Simulation summary

Calculations on the vacancy-vacancy pair (Vac_C–Vac_C) in zinc-blende silicon carbide (3C polytype, charge +1, spin 1/2, about Cs symmetry, nucleus: C with 4 Si at 1.87 to 1.90 Å, 1.87 Å from the atom with the most spin, mean of 2 alike, the higher in isotropic coupling's size of 2 such) with HSE06 hybrid DFT yield a ¹³C hyperfine tensor eigenvalue with the smallest absolute value of 20.9 MHz, a middle principal component of the carbon-13 HFC tensor (ordered by magnitude) of 21.2 MHz, a ¹³C hyperfine tensor eigenvalue with the largest absolute value of 38.2 MHz and a core polarisation term of the ¹³C isotropic HFCC of -5.62 MHz.